With MACE-MPA-0 (machine-learned potential), we obtain for B$_{4}$Mn$_{3}$W$_{3}$ (Amm2) a shear modulus (Hill average) of 158.3 GPa and a Young's modulus (Hill average) of 398.1 GPa.